According to vdW-DF-C09, 2H-tin disulfide (space group P-3m1) (+3% shear, axes [11-20] and [1-100]) has an energy relative to the unstrained cell of 2.900 meV/atom and a shear stress of 1.370 GPa.
At the DFT-r2SCAN level, germania (GeO2) (space group Pna21) (+1% [100] uniaxial strain, lateral dimensions fixed) shows an energy relative to the unstrained cell of 0.218 meV/atom and a uniaxial stress, positive in tension of 0.456 GPa.
At the PET-OMat-S (machine-learned potential) level, SnSiGe2 (space group P-4m2) (-1.5% equibiaxial strain in (001)) shows an energy relative to the unstrained cell of 3.431 meV/atom and a mean in-plane stress, positive in tension of -1.438 GPa.
According to SevenNet-l3i5 (machine-learned potential), rutile-type ruthenium(IV) oxide (+1.5% equibiaxial strain in (110)) has an energy relative to the unstrained cell of 8.455 meV/atom and a mean in-plane stress, positive in tension of 8.223 GPa.
According to DFT-r2SCAN, B3 aluminum arsenide (+1.5% equibiaxial strain in (110)) has an energy relative to the unstrained cell of 5.129 meV/atom and a mean in-plane stress, positive in tension of 2.358 GPa.
At the PET-MAD-S 1.6 (machine-learned potential) level, AlIn3P4 (space group P-43m) (-2% [111] uniaxial strain) shows an energy relative to the unstrained cell of 3.372 meV/atom and a uniaxial stress, positive in tension of -2.227 GPa.
At the PBEsol+D3(BJ)-ATM+SOC level, cubic barium disilicide (+2.4% equibiaxial strain in (001)) shows an energy relative to the unstrained cell of 8.331 meV/atom and a mean in-plane stress, positive in tension of 2.314 GPa.
At the r2SCAN+SOC level, Rb2MgCdF6 (space group Fm-3m) (+2.25% equibiaxial strain in (001)) shows an energy relative to the unstrained cell of 6.410 meV/atom and a mean in-plane stress, positive in tension of 2.887 GPa.